Calculations on O3 on an amorphous InGaZnO4 film surface with [OH] = 6.9 nm⁻² (intact molecule, surface coverage 0.86 nm^-2) with RPBE-D3//r2SCAN+rVV10 (remark: not checked against measurements; one small patch, and a learned potential made the glass; the surface is metastable, as it has a lower form; a bond of the surface opens) yield an adsorption energy (negative if bound) of -0.42 eV. Calculations on MoCl5 on an amorphous Al2O3 film surface with [OH] = 7.2 nm⁻² (intact molecule, surface coverage 0.90 nm^-2) with rev-vdW-DF2//r2SCAN+rVV10 (remark: not checked against measurements; one small patch, and a learned potential made the glass; the surface is metastable, as it has a lower form) yield an adsorption energy (negative if bound) of -1.71 eV. With RPBE-D3//r2SCAN+rVV10, we obtain for aniline adsorbed on 4H-SiC(0001), with one OH on each top Si atom (intact molecule, surface coverage 1.02 nm^-2) (remark: not checked against measurements; an idealized termination) an adsorption energy (negative if bound) of -0.54 eV. With optB88-vdW//rev-vdW-DF2, we obtain for IrF6 adsorbed on Ir(111) precovered with 3.9 NH per nm² (1.03 nm² cell) (remark: the same calculation in rev-vdW-DF2 missed its lab check on clean surfaces; the layer has a lower arrangement that the search missed; the search may have missed a lower arrangement of the layer) an adsorption energy E_ads (negative = bound) of -3.24 eV and an adsorption energy penalty vs. the clean surface (positive = weaker binding) of -0.72 eV. Calculations on SiMe3(OMe) adsorbed on hydroxylated monoclinic HfO2(-111), with 2.3 terminal OH and 2.3 bridging OH per nm² (coverage 0.76 per nm², intact) with r2SCAN+rVV10 (remark: not checked against measurements; at best metastable, as a reacted form is lower in r2SCAN+rVV10) yield an adsorption energy (negative if bound) of -1.37 eV. With r2SCAN+rVV10 in VASP, we obtain for EtCOOH adsorbed on amorphous SiO2 with 4.1 OH per nm² (intact molecule, surface coverage 0.69 nm^-2) (remark: this method missed its lab check; one small patch, and a learned potential made the glass; the surface is metastable, as it has a lower form) an adsorption energy (negative if bound) of -1.19 eV. Calculations on SiH4 on the bare (101) surface of anatase TiO2 (intact molecule, surface coverage 0.86 nm^-2) with ωB97M-V//r2SCAN+rVV10 (remark: not checked against measurements) yield an adsorption energy (negative if bound) of -0.35 eV. Calculations on RuCp2 adsorbed on Ru(10-11) with RPBE//rev-vdW-DF2 (remark: the same calculation in rev-vdW-DF2 missed its lab check) yield an adsorption energy E_ads (negative = bound) of 0.29 eV and a reaction energy of formation from solid ruthenium, gaseous CH4 and gaseous H2 of 13.28 eV. Calculations on MoOBr4 on Si-terminated hexagonal MoSi2(10-11) with optB88-vdW//rev-vdW-DF2 (remark: the same calculation in rev-vdW-DF2 missed its lab check; the surface itself rearranges) yield an adsorption energy E_ads (negative = bound) of -3.46 eV and a formation energy referenced to solid Mo and gas-phase HBr, H2O and H2 of -4.87 eV. Calculations on the NH3/TiSi2(021) adsorption system (C49 phase, Si outermost layer, axes ordered a < c < b) with RPBE//rev-vdW-DF2 (remark: the same calculation in rev-vdW-DF2 missed its lab check) yield an adsorption energy E_ads (negative = bound) of -0.29 eV. Calculations on CF2 adsorbed on the clean, buckled-dimer Ge(100)-p(2×2) surface (intact molecule, surface coverage 0.78 nm^-2) with rev-vdW-DF2//r2SCAN+rVV10 (remark: the same calculation in r2SCAN+rVV10 missed its lab check) yield an adsorption energy (negative if bound) of -1.59 eV. Calculations on CH3CH2NHCH3 adsorbed on the Rh(111) surface with rev-vdW-DF2 (remark: this method missed its lab check) yield an adsorption energy E_ads (negative = bound) of -1.43 eV and a formation energy relative to CH4(g), NH3(g) and H2(g) of 1.01 eV. With RPBE-D3//r2SCAN+rVV10, we obtain for BCl3 adsorbed on Si0.5Ge0.5(100), with OH on each dimer's Si and H on its Ge, on alternate sides of the row (coverage 0.82 per nm², intact) (remark: not checked against measurements; one random arrangement of the alloy) an adsorption energy (negative if bound) of -0.63 eV. With ωB97M-V//r2SCAN+rVV10, we obtain for PH3 adsorbed on the clean, buckled-dimer Si(100)-p(2×2) surface (intact molecule, surface coverage 0.85 nm^-2) (remark: the same calculation in r2SCAN+rVV10 missed its lab check) an adsorption energy (negative if bound) of -1.26 eV. Calculations on TaCl5 on β-Si3N4(0001) with surface coverages of 6.0 NH2/nm² and 6.0 NH/nm² (intact molecule, surface coverage 0.67 nm^-2) with RPBE-D3//r2SCAN+rVV10 (remark: not checked against measurements; a bond of the surface opens) yield an adsorption energy (negative if bound) of -1.53 eV. With rev-vdW-DF2//r2SCAN+rVV10, we obtain for benzene adsorbed on diamond(100)-(2×1), with one H on each dimer atom (intact molecule, surface coverage 0.99 nm^-2) (remark: not checked against measurements) an adsorption energy (negative if bound) of -0.35 eV. Calculations on HMe-amd adsorbed on Ni/Si-terminated NiSi(111) (HMe-amd: N,N'-dimethylacetamidine) with optB88-vdW//rev-vdW-DF2 (remark: the same calculation in rev-vdW-DF2 missed its lab check) yield an adsorption energy E_ads (negative = bound) of -2.48 eV and a formation energy relative to CH4(g), NH3(g) and H2(g) of 2.01 eV. Calculations on F adatom on clean GaN(10-10) (at an adsorbate coverage of 1.01 per square nanometre) with ωB97M-V//r2SCAN+rVV10 (remark: not checked against measurements) yield an adsorption energy (negative if bound) of -3.75 eV and an E_ads (vs. ½ F2) of -2.93 eV. Calculations on F adatom on clean ZrN(100) (at an adsorbate coverage of 0.73 per square nanometre) with r2SCAN+rVV10 (remark: this method missed its lab check; the program warned about an electronic state) yield an adsorption energy (negative if bound) of -6.18 eV and an E_ads (vs. ½ F2) of -5.32 eV. Calculations on chd adsorbed on Al-terminated RuAl(100) (chd: 1,3-cyclohexadiene) with optB88-vdW//rev-vdW-DF2 (remark: the same calculation in rev-vdW-DF2 missed its lab check) yield an adsorption energy E_ads (negative = bound) of -1.82 eV and an energy of formation from CH4(g) and H2(g) of 4.69 eV. With optB88-vdW//rev-vdW-DF2, we obtain for MoO2Cl2 adsorbed on Mo(110) precovered with 3.6 CH3 per nm² (1.12 nm² cell) (remark: the same calculation in rev-vdW-DF2 missed its lab check on clean surfaces) an adsorption energy E_ads (negative = bound) of -4.53 eV. Calculations on CO2 adsorbed on Si-terminated Mo3Si(110) with rev-vdW-DF2 (remark: this method missed its lab check) yield an adsorption energy E_ads (negative = bound) of -0.44 eV and a formation energy relative to H2O(g), CH4(g) and H2(g) of 1.54 eV. With rev-vdW-DF2//r2SCAN+rVV10, we obtain for NEt3 adsorbed on bare Cu2O(111) (intact molecule, surface coverage 0.81 nm^-2) an adsorption energy (negative if bound) of -1.52 eV. Calculations on HBr/a-Si2N2O (surface groups per nm²: 1.7 NH2, 3.4 OH, 3.4 NH) (intact molecule, surface coverage 0.85 nm^-2) with r2SCAN+rVV10 (remark: not checked against measurements; one small patch, and a learned potential made the glass; the surface is metastable, as it has a lower form; at best metastable, as a reacted form is lower in r2SCAN+rVV10) yield an adsorption energy (negative if bound) of -0.51 eV. With RPBE-D3//r2SCAN+rVV10, we obtain for Pt(MeCp)Me3 adsorbed on hydroxylated monoclinic ZrO2(-111), with 4.5 bridging OH per nm² (intact molecule, surface coverage 0.75 nm^-2) (remark: not checked against measurements) an adsorption energy (negative if bound) of -0.85 eV. Calculations on CpH adsorbed on Si-terminated TaSi2(10-12) with RPBE//rev-vdW-DF2 (remark: the same calculation in rev-vdW-DF2 missed its lab check) yield an adsorption energy E_ads (negative = bound) of -0.15 eV and an energy of formation from CH4(g) and H2(g) of 6.35 eV. Calculations on SiH3(NMe2) adsorbed on hydroxylated bixbyite Y2O3(111), with 3.1 bridging OH per nm² (intact molecule, surface coverage 0.52 nm^-2) with r2SCAN+rVV10 (remark: not checked against measurements) yield an adsorption energy (negative if bound) of -1.57 eV. With optB88-vdW//rev-vdW-DF2, we obtain for AlI3 on Al/Ni-terminated NiAl(110) (remark: the same calculation in rev-vdW-DF2 missed its lab check) an adsorption energy E_ads (negative = bound) of -2.06 eV and a reaction energy of formation from solid aluminum, gaseous HI and gaseous H2 of -5.01 eV. With r2SCAN+rVV10, we obtain for B2H6 on O-terminated TiN(111), with 1 ML O in the next-layer N sites and 1/3 of the O atoms capped by H (intact molecule, surface coverage 1.08 nm^-2) (remark: not checked against measurements; an idealized termination) an adsorption energy (negative if bound) of -0.39 eV.